DFT results

## Co₅Pt₆Cu, slab cut parallel to the (010) plane, t_film ≈ 11 Å, surface ∥ parent {110}_tet
optB88-vdW results
net moment: 1.0 μB/atom

## trigonal Li₂IrBr₆ in P3̄1m, #162
vdW-DF2 results
net moment: 0.0 μB/atom

## MnPt5 in C2/m
BLYP results
remark: not the ground state
net moment: 0.7 μB/atom

## tetragonal Rh₅Ni₄ in I4/mmm, #139
r²SCAN+rVV10 results
net moment: 0.8 μB/atom

## GdOCl in P4/nmm
HSE03 results
net moment: 2.3 μB/atom

## rock salt chromium nitride
HSE12 results
remark: not the ground state
net moment: 1.5 μB/atom

## (100) tetragonal NiAu surface in P4/nmm, #129, 11.3 Å thick film
HSE06 hybrid DFT results
remark: doubtful: the cells may be in different spin or electronic states, so their differences needn't come from the stated change
net moment: 0.4 μB/atom

## (010) monoclinic Sc₂V₂O₇ surface in C2/m, #12, 13.3 Å thick film
r²SCAN+D3(BJ) results
net moment: 0.2 μB/atom

## (010) orthorhombic Co₃PdNi surface in Cmcm, #63, 11.2 Å thick film
LDA (VWN) results
net moment: 1.2 μB/atom

## (0001) trigonal Ru₂Co surface in P3̄m1, #164, 6.3 Å thick film
DFT-LDA results
net moment: 0.2 μB/atom

## tetragonal Mn₃Co₄Ga in I4/mmm, #139
HSE06 hybrid DFT results
net moment: 2.0 μB/atom

## (010) monoclinic VTaO₄ surface in P2₁/c, #14, 9.4 Å thick film
r2SCAN meta-GGA results
net moment: 0.3 μB/atom

## tetragonal Y₃Fe₂B₂N₃ in I4/mmm, #139
optB86b-vdW+SOC results
net moment: 0.2 μB/atom

## NiRe2O8 in P-3m1
HISS results
net moment: 0.2 μB/atom

## Co4Ni5 in I4/mmm, (001) surface, 5.2 Å film
HISS results
remark: doubtful: the run may have ended in a false, metastable or unconverged electronic or spin state
net moment: 1.4 μB/atom

## monoclinic Mn₄Co₈Al₂SnSi in C2/m, #12
DFT (PBEsol) results
net moment: 1.1 μB/atom

## (101̄0) trigonal RuIr₂Co₂ surface in P3̄m1, #164, 4.6 Å thick film
DFT-LDA results
net moment: 0.7 μB/atom

## B2 SmTl
HSE06 hybrid DFT results
net moment: 2.9 μB/atom

## (112̄0) hexagonal MnFe₂Ni surface in P6̄m2, #187, 3.7 Å thick film
HSE06 hybrid DFT results
net moment: 2.7 μB/atom

## orthorhombic NpPt in Cmcm, #63
HSE06 hybrid DFT results
net moment: 2.0 μB/atom

## (110) orthorhombic K₂Pd₂CoS₄ surface in Fmmm, #69, 10.5 Å thick film
HSE06 hybrid DFT results
net moment: 0.2 μB/atom

## (101̄0) hexagonal ZrCrGe surface in P6̄2m, #189, 17.5 Å thick film
WC results
net moment: 0.6 μB/atom

## (100) orthorhombic V₂Ni₃ surface in Cmcm, #63, 6.3 Å thick film
r2SCAN meta-GGA results
net moment: 0.8 μB/atom

## (001) monoclinic FePt₃Ga surface in C2/c, #15, 8.7 Å thick film
HSE06 hybrid DFT results
net moment: 0.8 μB/atom